Computed values

[GGA-PBEsol] Sc3Hf2B4N3 in P63mc, (10-10) surface: γ_surf = 3.0 J m-2
[r2SCAN+rVV10] warwickite MgScO(BO3), (110) surface plane: γ_surf = 1.2 J m-2
[r²SCAN] Bi2 Hf3 Rh2 (001) surface in No. 139: γ_surf = 0.1 J m-2
[r²SCAN] N5 Ta4 Ti1 (01-15) surface in No. 166: γ_surf = 2.8 J m-2